hybrid DFT (HSE06) gives tetragonal PtPd4Mg5 (P4/mmm) (remark: doubtful) a density of states within about 0.2 eV of the Fermi energy of 0.229 states/eV per atom.
r2SCAN+SOC gives tetragonal PbPd2Sc2 (P4/mbm) (+3% biaxial strain in the (110) plane) a density of states within about 0.2 eV of the Fermi energy of 0.566 states/eV per atom.
MGGAC gives tetragonal IrCo7 (P4/mmm) a density of states within about 0.2 eV of the Fermi energy of 0.871 states/eV per atom, a spin polarisation near the Fermi level of -71.24 % and a largest single-site spin moment (m_max) of 2.031 μ_B.
DFT-PBEsol predicts that tetragonal CuAuPt4Co2 (P4mm) has a density of states within about 0.2 eV of the Fermi energy of 0.883 states/eV per atom, a spin polarisation near the Fermi level of -47.64 % and a largest single-site spin moment (m_max) of 1.956 μ_B.